Computed values

[r2SCAN] Hf8C5N3(01-12) surface (R-3m, #166), outermost layer Hf4C3N, subsurface Hf4C2N2: vacuum work function = 3.07 eV
[HSE06] zinc blende GaAs, Mg_Ga–H_i center (remark: shallow levels aren't counted): highest thermodynamically stable charge state = 0 e, most negative thermodynamically stable charge state = -2 e